Crystal	Method	Unrelaxed work of separation W_sep [J m-2]	Vertical distance between the monolayer and the surface [angstrom]	Work function Φ of the contact [eV]	Change in vacuum level upon adsorption of the 2D material [eV]
Ir(100)/1L-MoSi₂N₄	r²SCAN+rVV10	0.533	3.181	5.743	-0.983